First-principles data

monoclinic Y₆ScInN₈ (C2/m, no. 12), -1% biaxial strain in the (001) plane / DFT (PBEsol) / cell parameter a: 21.83 Å / b-axis lattice constant: 3.357 Å / lattice constant c: 5.918 Å / mass per unit volume: 6.192 g/cm^3 / ⟨d_NN⟩: 2.355 Å / shortest bond length from Sc to its first coordination sphere: 2.294 Å
hexagonal CoAg (P6̄m2, no. 187) / DFT (PBEsol) / cell parameter a: 2.665 Å / lattice constant c: 4.479 Å / mass per unit volume: 10.05 g/cm^3 / ⟨d_NN⟩: 2.665 Å